| Formula | System | Method | Remark | Result |
|---|---|---|---|---|
| Zn_Si at the (011) twin boundary in C54 TiSi2 | Γ = 1/1.13 atoms/nm², orthorhombic axes labelled so that a < b < c | RPBE | not checked against measurements | segregation energy at the most stable site, relative to a substitutional site in bulk TiSi2 (negative = favorable segregation) -0.16 eV |
| B substituting for Si at the coincidence interface of C54 TiSi2(001) with Ti-terminated TiN(111) | substituting for Si 2.1 Å from the interface plane, one solute atom per 1.38 nm², matched at 7:19 surface cells, rotated by 4.2°, TiN strained by -3.1% and -3.6%, with a the shortest axis and c the longest | DFT (r2SCAN) | not checked against measurements; an idealized interface, with no sites tried inside the TiN; the host has moments that may be an artifact; the interface was relaxed in a higher electronic state; the solute relaxes over 1 Å off that site | segregation energy from substitutional solution in the TiSi2 bulk (negative when the solute is bound) -0.78 eV |